Calculated properties

* Zr$_3$C$_2$ (P$\bar{3}$m1): PBEsol E$_f$ -0.80 eV/atom